Calculated properties

Formula, Case, Method, Remark, Activation energy of the vacancy hop relative to Ta's own (barrier difference less binding) [eV]
K-for-Ta substitution in amorphous TaN, averaged over sites, RPBE on r2SCAN geometries, not checked against measurements; a learned potential made the glass; other atoms move most in some hops; some hops don't start from their lowest state; some hops differ from the host atom's; only 1 site gave a value; sites were chosen for an easy hop of the host's atom, -1.89